DFT results

DFT-HSE06 run on chalcopyrite ZnGeSb2 (I-42d) finished: heat of formation = -0.1 eV/atom
WC run on Ga1 O1 (Immm) finished: heat of formation = -1.6 eV/atom
rSCAN run on Ge2 Pd1 Pt1 (Pmn21) (remark: doubtful: it includes the strain energy of another functional's geometry) finished: heat of formation = -0.5 eV/atom
DFT-r2SCAN run on Al2 C1 Hf4 N1 (P-3m1) finished: heat of formation = -1.0 eV/atom